Calculated properties

| compound | system | theory | remark | ΔE_rxn per added molecule, 4.1 → 4.8 nm⁻² [eV] | ΔE_rxn per added molecule, 4.8 → 5.4 nm⁻² [eV] | ΔE_rxn per added molecule, 5.4 → 6.1 nm⁻² [eV] |
|---|---|---|---|---|---|---|
| pristine Co(0001) | inhibitor layer of butylphosphonic acid (bound by BuPO3H2 → PC4H10O3* + ½ H2), cell footprint 1.47 nm² | rev-vdW-DF2//r²SCAN+rVV10 | r2SCAN+rVV10 missed its lab check on layers' densities and losses | -1.73 | -1.48 | 2.34 |